Computed values

PET-OMat-S (machine-learned potential) predicts that TiPdNi2Ge2 (P4mm) has a softest optical mode frequency at q = 0 (negative if unstable) of 84.71 cm⁻¹.

r2SCAN+D3(BJ) predicts that CS14 (R-3m) (at 3 GPa) has a lattice parameter a of 10.17 Å, a lattice parameter c of 10.97 Å, a D_calc of 2.339 g cm⁻³, a mean nearest-neighbor separation of 1.949 Å, a smallest first-neighbour distance of carbon of 1.550 Å and a longest C bond length in the first coordination shell of 1.550 Å. In experiments on CS14 (rhombohedral, R-3m) at ambient pressure, a = 10.668, c = 11.551 Å (single crystal, X-ray diffraction).

r2SCAN-L gives ZrRuCoAl (F-43m) a formation enthalpy of -0.6 eV per atom.

r2SCAN predicts that ScPb (Pnma) has a Debye characteristic temperature from elastic data of 198.4 K.

PBEsol predicts that Ge2Se3 (C2/c) has an average of the 6 shortest interatomic distances from the Ge site of 2.846 Å.

rev-vdW-DF2 predicts that ZrPt2SSe5 (P3m1) has a N(E) within ~0.2 eV of EF of 0.119 states/eV per atom.

r2SCAN gives Sc6Ru3Rh2 (Immm) an average volume per atom of 18 Å³ per atom.

HSE06 predicts that Ga3Al5N7P (P3m1) has a N(E) within ~0.4 eV of EF of 0.043 states/eV per atom.

HSE12 gives CrNiCo4Al2 (R-3m) a net spin moment of 1.2 μB/atom.

HSE06 gives an isolated sheet of Pb4Se3Te (remark: doubtful) an E_vac − E_VBM of 4.6 eV.

rev-vdW-DF2 predicts that tungsten triselenide (WSe3) (P-421m) has a formation enthalpy of 0.3 eV per atom.

MACE-MPA-0 (machine-learned potential) predicts that V3Fe4Ga (Pmmm) (remark: without LO-TO splitting) has a highest optical phonon frequency at Γ of 293 cm⁻¹.

r2SCAN predicts that Lu3HfN4 (Cmmm) has a N(E) within ~0.2 eV of EF of 0.125 states/eV per atom.

PBEsol gives Ti3Ni2AgAl15 (Cm) an average volume per atom of 16 Å³ per atom.

PET-OMAD-S (machine-learned potential) predicts that Zr3Ru3Si2Ge (P-6) has an E_rel (reference: P-62m ordering, 50% unlike pairs) of -49.18 meV atom⁻¹.

PET-OMat-S+D3(BJ) (machine-learned potential) gives KHBr2 (R-3m) (remark: without LO-TO splitting) a highest optical phonon frequency at Γ of 937 cm⁻¹.

r2SCAN predicts that Li2MnGeSe4 (I-42m) has a D_calc of 3.997 g cm⁻³, a mean nearest-neighbor separation of 2.432 Å, a lattice parameter a of 5.696 Å, a lattice parameter c of 11.71 Å and an average of the 4 shortest interatomic distances from the Li site of 2.518 Å.

SCAN+rVV10 predicts that FePt6Ni (P4/mmm) (biaxially strained by +2% in the (001) plane, cell otherwise fixed) has a calculated band-gap energy of 0.0 eV.

HSE06 predicts that Mg2ZnCdO4 (C2/m) (using the Mg2ZnGeO4 cell parameters) has a strong-absorption edge at α = 10 × 10⁴ cm⁻¹ of 4.571 eV, a power reflection coefficient at 589 nm of 9.784 %, a refractive index n (λ = 589 nm) of 1.910, an optical constant k at λ = 589 nm of 0.000, a refractive index n (λ = 193 nm) of 2.115 and an optical constant k at λ = 193 nm of 0.453.

HSE06 gives HfMoNb (P4/nmm) (remark: doubtful: it includes the strain energy of another functional's geometry) a formation enthalpy of 0.0 eV per atom.

r2SCAN+D3(BJ) predicts that CsKLaBiTe4 (P2/m) has a calculated min. direct gap of 1.851 eV.

MACE-MPA-0 (machine-learned potential) gives Sn3In2Se3Te3 (C2/m) (remark: without LO-TO splitting) a highest optical phonon frequency at Γ of 127 cm⁻¹.

r2SCAN predicts that Ta2Zn (Fmmm) has an average volume per atom of 17 Å³ per atom.

HSE06 predicts that SnGe2SiSe8 (P-4) has a lattice parameter a of 6.023 Å, a lattice parameter c of 9.673 Å, a D_calc of 4.371 g cm⁻³, a mean nearest-neighbor separation of 2.341 Å, a smallest first-neighbour distance of germanium of 2.357 Å and a longest Ge bond length in the first coordination shell of 2.379 Å.

SevenNet-0 (machine-learned potential) gives Co5Ni3Pd2 (Amm2) a Hill-averaged shear modulus GH of 66.42 GPa, a VRH Young's modulus of 179.3 GPa, a Hill-averaged Poisson ratio of 0.349, a polycrystalline longitudinal elastic wave velocity vl of 5.480 km/s, a transverse wave speed cT in a polycrystalline solid of 2.635 km/s and a Debye characteristic temperature from elastic data of 386.7 K.

r2SCAN+rVV10 predicts that Ge3Sc2Se3Te3 (R3m) (+2.4% isotropic strain within the (0001) plane) has an average volume per atom of 27 Å³ per atom.

N12 gives Y4BSeS2 (Imma) (ordered Imma structure with 62% unlike-atom pairs) (remark: doubtful: it includes the strain energy of another functional's geometry) a ΔE relative to the Cmmm configuration of 92.85 meV atom⁻¹.

r2SCAN gives In5AlP5Sb (Pmm2) a calculated band-gap energy of 0.7 eV.

HSE06 predicts that KB3S5 (P1) (remark: doubtful) has a harmonic average of the effective mass of holes over crystal directions of 1.932 m0.

PBEsol predicts that ZnAl4As4Te (R3m) has a bulk modulus B0 of 67 GPa.

SevenNet-l3i5 (machine-learned potential) gives Ag3Mn3VS8 (R-3m) (-0.75% isotropic strain within the (0001) plane) a strain energy Es of 0.572 meV atom⁻¹ and a direction-averaged in-plane stress σip (positive for tension) of -0.651 GPa.

PET-OMat-S (machine-learned potential) gives Ta2Mn3Al (P4/mmm) an average volume per atom of 14 Å³ per atom.